{"formula": "monoclinic ZrO₂", "sg": "P2₁/c, no. 14", "case": "Cl-F pair (Cl(O)–F(O)), charge -1, spin 1/2, on the O site with 3 Zr at a mean 2.09 Å and the O site with 3 Zr at a mean 2.09 Å, about C1 symmetry, nucleus: Cl with 4 Zr at 2.41 to 3.04 Å, 1 F at 2.64 Å and 3 O at 2.64 to 2.76 Å, part of the defect, 2.49 Å from the atom with the most spin", "xc": "PBEsol on HSE06 geometries", "remark": "this charge is never the stable one", "CQ(³⁵Cl) [MHz]": 8.25, "spin-up minus spin-down electron count in the atom's Voronoi cell [electrons]": 0.012}